When an O atom (neighbours Ga at 1.84 Å (which has 4 O), Zn at 1.91 Å (4 O), Ga at 1.94 Å (5 O)) in a-Ga-Zn-O (cation ratio Ga:Zn = 1:2) (defect-free, quenched sample 4, 1 eV broadening, energy scale calibrated to ZnO's measured peak) is calculated with r2SCAN with half a core hole (remark: not checked against measurements; a learned potential made the glass), the peak cross-section of the O K-edge absorption (1st of 2 peaks) is 0.98 Mb and the peak cross-section of the O K-edge absorption (2nd of 2 peaks) is 0.92 Mb. When an O atom (of a hydroxyl; neighbours In at 2.13 Å (which has 6 O), In at 2.16 Å (6 O); H at 0.985 Å; 0.98 Å from the defect) at interstitial H (charge +1; as a hydroxyl; nearest metals In at 2.5 Å, In at 2.6 Å, In at 2.7 Å, In at 2.7 Å and Ga at 3.2 Å) in a-In-Ga-O (cation ratio In:Ga = 2:1) (1 eV broadening, energy scale calibrated to ZnO's measured peak) is calculated with r2SCAN with a full core hole (remark: not checked against measurements; a learned potential made the glass), the peak cross-section of the O K-edge absorption (the only peak) is 1.10 Mb. When an O atom (neighbours Zn at 1.90 Å (which has 4 O), Ga at 1.92 Å (4 O), Zn at 1.96 Å (4 O), In at 2.27 Å (6 O); 2.8 Å from the defect) at an O vacancy (charge +2; the missing O was bonded to 2 In and 1 Zn; nearest metals Zn at 2.4 Å, Zn at 2.6 Å, In at 2.7 Å, In at 3.0 Å and In at 3.1 Å) in amorphous mixed oxide of indium, gallium and zinc in the atomic proportions 2:1:3 (1 eV broadening, energy scale calibrated to ZnO's measured peak) is calculated with r2SCAN with a full core hole (remark: not checked against measurements; a learned potential made the glass), the peak cross-section of the O K-edge absorption (1st of 3 peaks) is 1.11 Mb, the peak cross-section of the O K-edge absorption (2nd of 3 peaks) is 0.94 Mb and the peak cross-section of the O K-edge absorption (3rd of 3 peaks) is 0.39 Mb. When an O atom (neighbours Zn at 1.86 Å (which has 4 O), In at 2.09 Å (5 O), In at 2.09 Å (6 O)) in a-In-Zn-O (cation ratio In:Zn = 2:1) (defect-free, quenched sample 6, 1 eV broadening, energy scale calibrated to ZnO's measured peak) is calculated with r2SCAN with a full core hole (remark: not checked against measurements; a learned potential made the glass), the peak cross-section of the O K-edge absorption (1st of 4 peaks) is 0.93 Mb, the peak cross-section of the O K-edge absorption (2nd of 4 peaks) is 0.54 Mb, the peak cross-section of the O K-edge absorption (3rd of 4 peaks) is 0.60 Mb and the peak cross-section of the O K-edge absorption (4th of 4 peaks) is 0.41 Mb.